Simulation summary

PET-OMat-S (machine-learned potential) predicts that indium cobalt nickel antimonide (In2CoNiSb2) [R3m] (-0.5% biaxial strain parallel to (10-10)) has a lowest optical phonon at the zone centre (negative if imaginary) of 74.87 cm⁻¹.
PBEsol predicts that ordered Cs1.5K0.5LiP [Pm] (shear strain of +2.25% between the [001] and [010] directions) has a lowest optical phonon at the zone centre (negative if imaginary) of 39.78 cm⁻¹.
SevenNet-l3i5 (machine-learned potential) predicts that Hf2ZrCN2 [P3m1] has a lowest optical phonon at the zone centre (negative if imaginary) of 88.43 cm⁻¹.
SevenNet-l3i5 (machine-learned potential) predicts that Ag2InAuSn2 intermetallic [P-4m2] (remark: doubtful: it relaxed to a cell whose proportions differ from the given one's by over 8%) has a lowest optical phonon at the zone centre (negative if imaginary) of -32.68 cm⁻¹.